Computed values

La₂Pt₅Ge [Cm, no. 8] by r²SCAN → unscreened plasma energy of free electrons 3.82 eV, least unscreened plasma energy over polarisations 2.64 eV, lowest plasmon 11.60 eV, plasmonic quality −ε1/ε2 at 633 nm 0.02, sunlight absorbed by an opaque piece 44 %, daylight through a 10 nm film 28 %
Ti2Ge [P-62m] by r²SCAN → colour CIELAB (L*) 73, colour CIELAB (a*) 10, colour CIELAB (b*) 1, colour CIELAB (C*) 10
Co₅Al₃ [Cmmm, no. 65] by r²SCAN → nearest neighbours (Co–Co) 2.43 Å, nearest neighbours (Co–Al) 2.44 Å
BaP3 [C2/m] by r²SCAN → gap slope with pressure -49.7 meV/GPa, calculated gap slope with log volume 2.23 eV, calculated least direct gap slope with log volume 1.90 eV, hydrostatic bulk modulus 44.9 GPa
KHgF₄ [I4/mcm, no. 140] by r²SCAN → field gradient Vzz (K) -1.14 ×10²¹ V/m², field gradient's asymmetry (K) 0.00, quadrupole coupling size (K) 1.67 MHz, highest NQR line (K) 0.834 MHz, field gradient Vzz (F) 18.6 ×10²¹ V/m², field gradient's asymmetry (F) 0.06
LaZn₂Al₅ [Immm, no. 71] by r²SCAN → permittivity at 633 nm (ε1) -7.8, permittivity at 633 nm (ε2) 30
EuZrF₇ [P2₁, no. 4] by r²SCAN → mean Bader basin volume (Eu) 14.3 Å³, mean Bader basin volume (Zr) 9.9 Å³, mean Bader basin volume (F) 16.0 Å³
Tl₃InO₃ [P2₁/m, no. 11] by r²SCAN+rVV10 → elastic constant (C44) 7.6 GPa, elastic constant (C55) 12.8 GPa, elastic constant (C66) 20.8 GPa, elastic constant (C15) 3.9 GPa, elastic constant (C25) 1.4 GPa, elastic constant (C35) -0.8 GPa
Ni₃Cr₂Ti(PO₄)₆ [R3, no. 146] by r²SCAN+U → electrons per atom (filled shells, Ni 3d) 8.1, band centre from the Fermi level (filled shells, Ni 3d) -2.78 eV, electrons per atom (filled shells, Cr 3d) 4.0, band centre from the Fermi level (filled shells, Cr 3d) -2.87 eV, electrons per atom (filled shells, Ti 3d) 1.9, band centre from the Fermi level (filled shells, Ti 3d) -4.57 eV
Eu₃Rh₂B₂N₃ [I4/mmm, no. 139] by r²SCAN → electrons per atom (filled shells, B 2p) 2.0, band centre from the Fermi level (filled shells, B 2p) -4.45 eV, electrons per atom (filled shells, N 2p) 4.0, band centre from the Fermi level (filled shells, N 2p) -2.84 eV
Fr₂CuMoCl₆ [Fm3̄m, no. 225] by r²SCAN+U+rVV10 → field gradient Vzz (Fr) 0.00 ×10²¹ V/m², field gradient Vzz (Cu) 0.13 ×10²¹ V/m², field gradient's asymmetry (Cu) 0.00, quadrupole coupling size (Cu) 0.693 MHz, highest NQR line (Cu) 0.346 MHz, field gradient Vzz (Mo) 0.00 ×10²¹ V/m²
C6H3Cl2OTl [C2] by r²SCAN+rVV10 → energy of formation -0.21 eV/atom
La₃Rh₄P₄ [Immm, no. 71] by r²SCAN → colour CIELAB (L*) 73, colour CIELAB (a*) 3, colour CIELAB (b*) 1, colour CIELAB (C*) 3
Sc₃Ag₄Ga₂ [C2/m, no. 12] by r²SCAN → permittivity at 633 nm (ε1) -4.8, permittivity at 633 nm (ε2) 13
PtRhO₂ [R3̄m, no. 166] by r²SCAN → volume 11.9 Å³/atom
Mg₂Hf₂Ir₃ [R3̄m, no. 166] by r²SCAN → mean Bader charge (Mg) 1.54 e, mean Bader charge (Hf) 1.72 e, mean Bader charge (Ir) -2.18 e
CaPtAl [Pbcm] by r²SCAN → elastic constant (C44) 66.2 GPa, elastic constant (C55) 32.7 GPa, elastic constant (C66) 23.2 GPa
RbTmGeTe₃ [P2₁/m, no. 11] by r²SCAN+rVV10 shifted to the HSE06 gap → refractive index at long wavelengths 2.88, electronic permittivity 8.29, refractive index at 589 nm 3.09, birefringence at long wavelengths 0.611, birefringence at 589 nm 0.465, onset of direct absorption at 1 per μm 1.38 eV
Ti₆Be₂₃ [Fm3̄m, no. 225] by r²SCAN → energy of formation -0.22 eV/atom
Cs2Na2B10O17 [C2/c] by r²SCAN → nearest neighbours (B–O) 1.35 Å, nearest neighbours (Na–O) 2.31 Å, nearest neighbours (Cs–O) 2.97 Å
Cs2Cu2HfS4 [C2/m] by r²SCAN → nearest neighbours (Cu–S) 2.32 Å, nearest neighbours (Hf–S) 2.57 Å, nearest neighbours (Cs–S) 3.40 Å
SrBiAlS4 [P21/m] by r²SCAN+rVV10 → mean electron mass 0.83 m_e
Ba₃Pu₄O₁₂ [Im3̄, no. 204] by r²SCAN → electron density of states mass 25 m_e, effective density of conduction states at 300 K 3.1e+21 per cm³, distance to the next conduction band of its spin 0.30 eV, hole mass 27 m_e, hole density of states mass 16 m_e, effective density of valence states at 300 K 1.6e+21 per cm³
Rb₂CoO₃ [Cmce, no. 64] by r²SCAN+U shifted to the HSE06 gap → refractive index at long wavelengths 1.90, electronic permittivity 3.61, refractive index at 589 nm 2.01, birefringence at long wavelengths 0.045, birefringence at 589 nm 0.052, Abbe number 8.7